Computed values

amorphous indium gallium zinc oxide with an atomic ratio of In:Ga:Zn = 2:3:1, O atom (bonded to 3 In; to 3 In and 1 Ga without the defect; 1.65 Å from the defect) at interstitial H (charge -1; as a hydroxyl; nearest metals Ga at 2.5 Å, Ga at 2.7 Å, In at 2.8 Å, In at 3.0 Å and Ga at 3.2 Å) by LAK on r²SCAN geometries (remark: such values missed their lab check; a learned potential made the glass; it may ionize in a larger cell; metals trap two of the electrons, and in HSE06 such forms are almost never as stable as charge +1) => quadrupole coupling C_Q of ¹⁷O 2.48 MHz
monoclinic hafnium(IV) oxide (P2_1/c), interstitial W, charge -3, spin 1/2, about C1 symmetry, nucleus: O with 3 Hf at 2.01 to 2.15 Å, 3.14 Å from the atom with the most spin by HSE06 (remark: this charge is never the stable one) => isotropic ¹⁷O hyperfine coupling a -18.0 MHz, axial ¹⁷O hyperfine coupling b (A∥ = a + 2b) -5.32 MHz, quadrupole coupling eQVzz/h of ¹⁷O 1.32 MHz, field-gradient asymmetry η 0.69, net spin on the atom (in its Voronoi cell) 0.051 electrons, net s spin on the atom (in its PAW sphere) 0.002 electrons
HfO2 on Si(110) with an interfacial SiO2 layer, Si atom (bonded to 3 O at 1.62 to 1.64 Å and 1 Si at 2.36 Å; 1.3 Å from the defect's centre; 2.3 Å into the amorphous SiO2 from the SiO2/HfO2 interface nearest the channel's upper face) at an O vacancy (charge 0; 1.6 Å into the amorphous SiO2 from the SiO2/HfO2 interface nearest the channel's upper face) in a stack by HSE06 ΔSCF (remark: atoms' shifts narrowly missed their lab check; one small model of the interface; the frozen core made Si's shifts 12% too large in test molecules; includes this model's interface dipole) => core-level Si 2p binding-energy shift (relative to the mean line inside the Si without the defect) 3.17 eV
amorphous InGaZnO4 of low density (5.24 g/cm³), Zn atom (bonded to 3 O; to 4 O without the defect; 1.71 Å from the defect) at an O vacancy (charge 0; the missing O was bonded to 1 In and 2 Zn; nearest metals In at 1.7 Å, Zn at 1.7 Å, Zn at 2.9 Å, Ga at 3.1 Å and Ga at 3.3 Å) by HSE06 on r²SCAN geometries (remark: such values missed their lab check; a learned potential made the glass) => quadrupole coupling C_Q of ⁶⁷Zn 19.8 MHz
amorphous indium gallium zinc oxide with an atomic ratio of In:Ga:Zn = 2:1:3, Ga atom (bonded to 5 O; 3.98 Å from the defect) at an O vacancy (charge 0; the missing O was bonded to 2 In and 2 Zn; nearest metals Zn at 1.6 Å, In at 1.7 Å, In at 2.4 Å, Zn at 2.4 Å and Zn at 3.7 Å) by r²SCAN (remark: such values missed their lab check; a learned potential made the glass) => quadrupole coupling C_Q of ⁷¹Ga -15.4 MHz, field-gradient asymmetry η 0.54
Hf(OEt)4 adsorbed on bare β-Mo2N(001), not dissociated, surface concentration 0.69E14 cm-2 by rev-vdW-DF2 (remark: the same calculation in r2SCAN+rVV10 missed its lab check; counts from the monomer, though the vapour can be largely dimers; the surface is metastable, as it has a lower form) => adsorption energy (negative if bound) -3.99 eV
CH3CH(CH2)NC(CH3)NCH(CH3)CH3 adsorbed on Co/Si-terminated CoSi(100) by rev-vdW-DF2 (remark: this method missed its lab check) => formation energy (against CH4(g), NH3(g) and H2(g)) 4.93 eV
vacancy-compensated Sc-doped Pca2₁ Hf0.5Zr0.5O2, Sc on 6.25% of cation sites and vacancies on 1.56% of O sites, uniform cation-plane-crossing switching path through Pbcm (oxygen crosses), (001) film, ε_biax = +2%, one quasirandom Hf15Zr15Sc2O63 cell by HSE06 on r²SCAN+rVV10 geometries (remark: not checked against measurements) => switching barrier 188.4 meV per formula unit
trimethylsilylated α-cristobalite SiO2(101) with 2.4 OSiMe3 and 2.4 OH per nm², etch step (*O)Si(CH3)3 + HF(g) + HF(g) → *OH + HF(g) + SiF(CH3)3(g) (HF breaking the last Si-O back bond, with a second HF as the proton's relay), A = 1.63 nm² per surface cell by r²SCAN+rVV10 => Si-F distance at the transition state (a bond that the reaction forms) 2.02 Å, F-H distance at the transition state (a bond that the reaction forms) 1.13 Å, O-H distance at the transition state (a bond that the reaction forms) 1.01 Å, F-H distance at the transition state (a bond that the reaction breaks, shorter of two) 1.14 Å, F-H distance at the transition state (a bond that the reaction breaks, longer of two) 1.53 Å, Si-O distance at the transition state (a bond that the reaction breaks) 1.95 Å
isolated neutral Co–Sr atom pair, lowest potential curve found, separated-atom asymptote set to zero by scalar-relativistic CCSD(T) (remark: not checked against measurements) => interaction energy (0.35 Å apart) 4569.0 eV, interaction energy (0.4 Å apart) 3162.6 eV, interaction energy (0.45 Å apart) 2274.2 eV, interaction energy (0.5 Å apart) 1662.1 eV, interaction energy (0.6 Å apart) 932.8 eV, interaction energy (0.7 Å apart) 536.7 eV
the gas-phase dissociative ionization e⁻ + MnCl(CO)5 → Mn(CO)5 + Cl⁺ + 2 e⁻ by B2GP-PLYP-D3(BJ)//ωB97X-D3(BJ) (remark: not checked against measurements; the double hybrid and the other functionals disagree) => thermochemical threshold energy at 0 K 15.37 eV
atomic O adsorbed on Mo(110) precovered with 1.7 (Cp) per nm², 1.75 nm² cell by RPBE//rev-vdW-DF2 (remark: the same calculation in rev-vdW-DF2 missed its lab check on clean surfaces; the clean surface's cell may differ in width) => change in adsorption energy from the clean surface (positive if weaker) 0.11 eV
bare Ge(100), with buckled dimers (p(2×2)), Ge2H6 adsorbed, 1.28 nm² cell by transition-state theory on HSE06-D3(BJ)//r²SCAN+rVV10 (remark: not checked against measurements) => Arrhenius activation energy of molecular desorption (250 °C) 0.71 eV, log10 of the rate constant of molecular desorption in s⁻¹ (150 °C) 7.4, log10 of the rate constant of molecular desorption in s⁻¹ (250 °C) 9.1, log10 of the rate constant of molecular desorption in s⁻¹ (350 °C) 10.2, log10 of the rate constant of molecular desorption in s⁻¹ (450 °C) 10.9
gas-phase dissociative electron attachment e⁻ + AlMe2(iPr) → AlMe(iPr)⁻ + CH3 by PBE0-D3(BJ)//ωB97X-D3(BJ) (remark: not checked against measurements) => thermochemical threshold energy at 0 K 2.51 eV
gaseous SnH2(thf)⁻, doublet, in loosely held pieces, anion of: dihydrido(tetrahydrofuran)tin by ωB97X-D3(BJ) => zero-point energy 3.495 eV
6-atom Cu cluster on bare Si0.5Ge0.5(100), with buckled dimers (p(2×2)), most stable three-dimensional or standing geometry by r²SCAN+rVV10 (remark: an atom lies within the surface) => shortest Cu-Cu distance within the cluster 2.43 Å, shortest distance to a surface Si atom 2.31 Å, net Bader charge on the cluster -0.15 e, net Hirshfeld spin moment on the cluster 0.1 μB, adhesion energy against the free cluster frozen in this shape (positive if bound) 11.94 eV
gaseous HCS, name: thioformyl radical by PBE0-D3(BJ)//ωB97X-D3(BJ) (remark: not checked against measurements) => vertical ionization energy 8.64 eV, vertical electron affinity 0.34 eV, adiabatic electron affinity 0.77 eV, anion vertical detachment energy 1.22 eV
dissociation of adsorbed MoOCl4 into adsorbed MoOCl3 and Cl on O-covered, Si-terminated tetragonal MoSi2(112) (12.1 O nm⁻²), lateral cell area: 1.24 nm² by optB88-vdW//rev-vdW-DF2 (remark: the same calculation in rev-vdW-DF2 missed its lab check on clean surfaces' barriers; the surface itself rearranges; an adsorbed state may be short-lived; it may split as it lands; the layer has a lower arrangement that the search missed; may include a further rebuilding of the surface; the top lies below the separated reactants or products) => activation barrier from the adsorbed reactant 0.19 eV
bare Ru(0001), reaction [C5HF6O2]* + HfCl4 → Cl* + [C5HF6O2]HfCl3* at a full inhibitor layer of hexafluoroacetylacetone (enol) (bound by Hhfac → C5HO2F6* + ½ H2; 2.5 per nm²), 1.57 nm² cell, gas at 10 Pa by transition-state theory on rev-vdW-DF2//r²SCAN+rVV10 (remark: not checked against measurements; from a constrained structure, not a true saddle; the product can fall back, so it assumes a further step that takes 1 s; the top may be a constrained point on the way into the layer; with estimated vibrations) => log10 of the net rate per site in s⁻¹, ignoring competing reactions (150 °C) -12.3, log10 of the net rate per site in s⁻¹, ignoring competing reactions (250 °C) -12.5, log10 of the net rate per site in s⁻¹, ignoring competing reactions (350 °C) -12.5
monoclinic ZrO2 (P21/c), Sb on Zr's site, charge -1, atom: Sb with 7 O at 2.04 to 2.60 Å, part of the defect by r²SCAN ΔSCF (remark: such values missed their lab check, which had only other elements) => core-level Sb 3d binding-energy shift (relative to Sb on Zr's site at charge +1) -1.87 eV, initial-state part of the Sb 3d shift (relative to Sb on Zr's site at charge +1) -1.98 eV, final-state (screening) part of the Sb 3d shift (relative to Sb on Zr's site at charge +1) 0.11 eV
gaseous In(OiPr), name: isopropoxoindium by B2GP-PLYP-D3(BJ)//ωB97X-D3(BJ) (remark: not checked against measurements) => vertical ionization energy 8.60 eV, adiabatic ionization energy 8.27 eV, adiabatic electron affinity 0.15 eV, anion vertical detachment energy 0.21 eV
surface reaction Al(CH3)2ClI* + TiI3* → Ti(CH3)I3* + Al(CH3)ClI* on the Al-terminated γ-TiAl(110) surface by harmonic transition-state theory on r²SCAN+rVV10//rev-vdW-DF2 (remark: the same calculation in rev-vdW-DF2 missed its lab check on barriers; the saddle is only one stage's, and another may be higher; the barrier may be too low, as DFT didn't follow the whole path; DFT didn't follow the whole path; the slab's lower magnetic state isn't used) => log10 of the forward rate constant in s⁻¹ (200 °C, per site at unit coverages) 2.8, log10 of the forward rate constant in s⁻¹ (300 °C, per site at unit coverages) 4.4, log10 of the forward rate constant in s⁻¹ (400 °C, per site at unit coverages) 5.5, log10 of the backward rate constant in s⁻¹ (300 °C, per site at unit coverages) 1.1
gas-phase ion-pair formation e⁻ + Sb(SiMe3) → Sb⁻ + SiMe3⁺ + e⁻ by r²SCAN-D4//ωB97X-D3(BJ) (remark: not checked against measurements) => thermochemical threshold energy at 0 K 7.47 eV
amorphous indium gallium zinc oxide with an atomic ratio of In:Ga:Zn = 5:1:6, O atom (bonded to 2 In and 1 Ga; 2.87 Å from the defect) at an O vacancy holding two H (charge +2; as one H on metal and a hydroxyl; the missing O was bonded to 1 In, 1 Ga and 1 Zn; nearest metals Zn at 1.7 Å, Ga at 2.0 Å, In at 2.8 Å, Zn at 3.3 Å and Zn at 3.3 Å) by HSE06 on r²SCAN geometries (remark: such values missed their lab check; a learned potential made the glass) => quadrupole coupling C_Q of ¹⁷O 4.65 MHz
gaseous SiH2Me2, name: dimethylsilane by B2GP-PLYP-D3(BJ)//ωB97X-D3(BJ) (remark: not checked against measurements) => vertical ionization energy 11.08 eV, adiabatic ionization energy 9.93 eV
adsorbate-free Cu(111), C atom (bonded to H, 2 C and Hf; one of 5 alike) of intact adsorbed HfCp(NMe2)3, at a coverage of 0.67/nm² by PBEsol ΔSCF on r²SCAN+rVV10 geometries (remark: its lab check passed, but had no case like this; a charge-transfer final state, so the main line may lie higher) => core-level C 1s binding energy (from the Fermi level, calibrated to one measured line) 285.33 eV
wurtzite-structure GaN containing 8.33 at.% calcium and 8.33 at.% tin relative to total cations, 0 GPa, Ga40Ca4Sn4N48 quasirandom supercell, single configuration, one polar domain by r²SCAN+rVV10 (remark: this method missed its lab check) => piezoelectric constant d33 4.6 pm/V, piezoelectric constant d31 -2.2 pm/V, piezoelectric constant d15 -4.5 pm/V, piezoelectric constant d33,f of a clamped film (along c) 3.18 pm/V
aqueous cleavage of the Al-N bond of [Al(OH)3-NH2]⁻ (a cluster model of AlN in an alkali) by F⁻, pathway with the entering group first bound to the metal, at 1 M etchant with 3 more explicit waters by ωB97M-V/C-PCM//B3LYP-D4 (remark: this method missed its lab check; the change with temperature is unreliable; continuum solvation is poor at so high a charge; the metal has fewer neighbors than in many solids, so may react far more easily than its film; the metal may hold too few waters; ωB97M-V's barriers on metals are below measured ones) => log10 of the Eyring rate per bond in s⁻¹ (80 °C, 1 mol/L of etchant) 3.9
the fcc Rh(111) / 7.1 S atoms per nm² / fcc Rh(111) junction, listed from the bottom up, close-packed rows parallel, the two leads twinned by PBEsol (remark: the same calculation in r2SCAN missed its lab check; an idealized interface; the parted faces rebuild) => work of separation (at the weakest cut) 2.75 J/m²
antipolar orthorhombic (Pbca) HfO2 with Ba on 3.12% of the cation sites and compensating vacancies on 1.56% of the O sites, clamped to the polar phase's (111) plane at -1% biaxial strain, in its own lowest orientation, one quasi-random Hf31BaO63 cell by r²SCAN+rVV10 => effective coordination number of Ba 7.1, mean bond length of Ba 2.605 Å, effective coordination number of Hf 6.7, mean bond length of Hf 2.125 Å, effective coordination number of O 3.3, mean bond length of O 2.124 Å
a-Al2O3 with OH coverage of 7.2 nm⁻², surface O atom (bonded to H and 2 Al; donating an H bond to O; 2.5 Å below the adsorbate-free surface's top heavy atom) beside intact adsorbed InMe3, at a coverage of 0.90/nm² by r²SCAN+rVV10 (remark: one small patch, and a learned potential made the glass; the surface is metastable, as it has a lower form; at best metastable, as a reacted form is lower; a bond of the surface opens) => bond length O-H 1.02 Å, shortest bond length O-Al 1.78 Å, longest bond length O-Al 1.79 Å, hydrogen-bond length from H to its acceptor (donated to O) 1.59 Å
amorphous gallium zinc oxide with an atomic Ga:Zn ratio of 5:1, O atom (bonded to 2 Ga and 2 Zn; 3.51 Å from the defect) at an O vacancy (charge +2; the missing O was bonded to 3 Ga; nearest metals Ga at 2.3 Å, Ga at 2.3 Å, Ga at 2.6 Å, Ga at 2.8 Å and Ga at 3.5 Å) by HSE06 on r²SCAN geometries (remark: such values missed their lab check; a learned potential made the glass) => quadrupole coupling C_Q of ¹⁷O 3.74 MHz